First-principles data

non-crystalline InGaZnO4, O atom (bonded to 1 Ga and 3 Zn; 3.72 Å from the defect) at interstitial H (charge -1; as a hydroxyl; nearest metals Zn at 2.6 Å, Ga at 2.7 Å, In at 2.7 Å, Zn at 2.8 Å and Ga at 2.8 Å)
functional: LAK on r2SCAN geometries
remark: such values missed their lab check; a learned potential made the glass; metals trap two of the electrons, and in HSE06 such forms are almost never as stable as charge +1
NQCC C_Q for ¹⁷O: -3.17 MHz